DFT results

the gas-phase dissociative electron attachment e⁻ + TaF4(OSiMe3) → TaF3(OSiMe3)⁻ + F by r2SCAN-D4//ωB97X-D3(BJ) (remark: not checked against measurements) → thermodynamic threshold energy at 0 K 4.86 eV
CN/Co(0001), 0.85 nm² cell by rev-vdW-DF2 → Φ(θ = 1.2 nm⁻²) 5.33 eV, mean Bader charge per adsorbate at 1.2 per nm² -0.94 e, Φ(θ = 2.4 nm⁻²) 5.41 eV, mean Bader charge per adsorbate at 2.4 per nm² -0.92 e, Φ(θ = 3.5 nm⁻²) 5.61 eV, mean Bader charge per adsorbate at 3.5 per nm² -0.92 e